{"formula": "cubic sodium hexahydroaluminate", "xc": "hybrid DFT (HSE06)", "computed bandgap energy [eV]": 3.55}
{"formula": "SnScF₅", "sg": "C2/c", "xc": "r2SCAN shifted to the HSE06 gap", "refractive index in the long-wavelength limit": 1.64, "electronic contribution to the dielectric constant": 2.69, "index of refraction at 589 nm": 1.67, "birefringence in the long-wavelength limit": 0.067, "Δn(589 nm)": 0.082, "V-number": 30}
{"formula": "Li2AgNpS4", "sg": "P2/m", "xc": "DFT (r2SCAN)", "⟨q_Bader⟩(Li) [e]": 0.90, "⟨q_Bader⟩(Ag) [e]": 0.53, "⟨q_Bader⟩(Np) [e]": 2.02, "⟨q_Bader⟩(S) [e]": -1.09}
{"formula": "ordered In₀.₈Ga₀.₂Sn", "sg": "Cmmm", "xc": "DFT (r2SCAN)", "reflectance at a wavelength of 450 nm [%]": 87, "reflectance at a wavelength of 550 nm [%]": 86, "reflectance at a wavelength of 633 nm [%]": 85, "reflectance at a wavelength of 650 nm [%]": 85}
{"formula": "PuLiKSe₃", "sg": "Cmcm", "xc": "r2SCAN+rVV10", "principal component of the electric field gradient at the potassium site [×10²¹ V/m²]": 0.115, "ηQ(K)": 0.80, "absolute value of eQV_zz/h at the potassium nucleus [MHz]": 0.168, "highest ν_NQR(K) [MHz]": 0.093, "principal component of the electric field gradient at the lithium site [×10²¹ V/m²]": -0.047, "ηQ(Li)": 0.70}
{"formula": "dithorium oxide phosphate", "sg": "Cmce", "xc": "DFT (r2SCAN)", "⟨q_Bader⟩(Th) [e]": 2.91, "⟨q_Bader⟩(P) [e]": 3.89, "⟨q_Bader⟩(O) [e]": -1.51}
{"formula": "AlCdCsSb₂", "sg": "Cmme", "xc": "r2SCAN+rVV10", "normalized first moment of the occupied Sb 5s projected density of states about the VBM [eV]": -8.62, "number of electrons in occupied 5p states per Sb atom": 4.0, "normalized first moment of the occupied Sb 5p projected density of states about the VBM [eV]": -1.95}
{"formula": "Pd₃CaO₆", "sg": "Cmmm", "xc": "DFT (r2SCAN)", "Pugh's ratio B/G": 2.72, "speed of sound (longitudinal) [km s⁻¹]": 6.54, "transverse acoustic velocity [km s⁻¹]": 3.25, "Debye-averaged speed of sound [km s⁻¹]": 3.65, "Debye temperature θD [K]": 480, "κ_min [W m⁻¹ K⁻¹]": 1.4}